formula & symmetry & theory & remark & result \\
\hline
LiH2SI & Pmma & r2SCAN meta-GGA & - & r²SCAN bandgap excluding SOC 4.06 eV \\
BaLaCr$_2$O$_8$ & C2 & r²SCAN+U & - & average Ba Bader charge 1.69 e; average La Bader charge 2.27 e; average Cr Bader charge 2.15 e; average O Bader charge -1.03 e \\
Y$_2$IrTe & R3m & r²SCAN+rVV10 & - & modulus of rigidity 34.6 GPa; modulus of elasticity 90.6 GPa; ν 0.31; calculated density 7.83 g/cm3; incompressibility K 78.7 GPa; universal elastic anisotropy (A$_U$) 0.35 \\
Bi$_4$MgO$_8$ & P$\bar{1}$ & r2SCAN meta-GGA & - & effective electron mass along a direction 41° from [010] 0.42 m_e; electron effective mass at 27° from the a axis 0.82 m_e; effective electron mass at 7° to the ab-plane normal 5.0 m_e \\
TlIn$_2$PaBr$_8$ & P2/m & r²SCAN+rVV10 & - & number of electrons in occupied 6d states per Pa atom 2.6; number of electrons in occupied 5f states per Pa atom 1.6; mean energy of the filled protactinium 5f states measured from the valence band edge -2.60 eV; number of electrons in occupied 4p states per Br atom 5.2; mean energy of the filled bromine 4p states measured from the valence band edge -2.91 eV \\
AlBC & P-6m2 & r2SCAN meta-GGA & - & N_3p(E$_F$) of Al in states/(eV·Al atom) 0.16; N_2p(E$_F$) of B in states/(eV·B atom) 0.017; N_2p(E$_F$) of C in states/(eV·C atom) 0.12 \\
NaZnAsS$_3$ & P2$_1$/m & r²SCAN+rVV10 & - & enthalpy of formation -0.70 eV atom⁻¹ \\
Sc$_3$Ni$_2$Ru & P4/mmm & r2SCAN meta-GGA & metallic, and in good metals electrons carry most of the heat & B/G 2.28; speed of longitudinal sound waves 5.69 km/s; S-wave velocity V$_S$ 2.99 km/s; v$_m$ 3.35 km/s; Debye temperature θ$_D$ 397 K; theoretical minimum κ$_L$ 1.0 W/(m·K) \\
FrInPb & P4/nmm & r2SCAN meta-GGA & - & principal EFG component V$_{zz}$ at the Pb site -16.6 ×10²¹ V/m²; EFG asymmetry parameter η at the Pb site 0.00 \\
CuScSe2 & P3m1 & r2SCAN meta-GGA & - & ab-plane hole mass 0.60 m_e; effective mass of holes in the c direction 0.66 m_e \\
PaU$_4$O$_{10}$ & I4/m & r²SCAN+U & - & d$_{NN}$(Pa–O) 2.31 angstrom; d$_{NN}$(U–O) 2.34 angstrom \\
Y4CoGe8 & Pmm2 & r2SCAN meta-GGA & - & mean atoms-in-molecules (AIM) basin volume for Y 15.6 Å3; mean atoms-in-molecules (AIM) basin volume for Co 14.0 Å3; mean atoms-in-molecules (AIM) basin volume for Ge 23.4 Å3 \\